RuTi₃ (Pm-3n, #223); PET-OMAD-S (machine-learned potential) (remark: doubtful: the cell is unstable against strain in DFT); Voigt–Reuss–Hill shear modulus 14.25 GPa; Hill Young's modulus EH 41.38 GPa; elastic stiffness c11 161.8 GPa; elastic stiffness c12 135.2 GPa; elastic stiffness c44 14.93 GPa; ν (Hill average) 0.452
Cd₂Be₂SeTe₃ (Amm2, #38); PET-OMat-S (machine-learned potential); Voigt–Reuss–Hill shear modulus 22.12 GPa; Hill Young's modulus EH 57.27 GPa; ν (Hill average) 0.295; vL (polycrystal) 3.775 km s⁻¹; aggregate shear-wave velocity VS 2.037 km s⁻¹; Debye temperature derived from elastic moduli 224.4 K
PuCs₂Br₆ (P-3m1, #164); PET-OMat-S (machine-learned potential); Voigt–Reuss–Hill shear modulus 2.69 GPa; Hill Young's modulus EH 7.21 GPa; elastic stiffness c11 17.14 GPa; elastic stiffness c12 6.42 GPa; elastic stiffness c13 3.17 GPa; elastic stiffness c33 10.54 GPa
GaIn₂Co₃Sc₆ (Cmmm, #65); PET-OMat-S (machine-learned potential); Voigt–Reuss–Hill shear modulus 49.93 GPa; Hill Young's modulus EH 126.0 GPa; ω_max(Γ) of the simulation cell 266.3 cm^-1; mixing energy relative to Sc₂CoIn and Sc₂CoGa in the P4/mmm structure 9.865 meV per atom; ν (Hill average) 0.262; vL (polycrystal) 5.244 km s⁻¹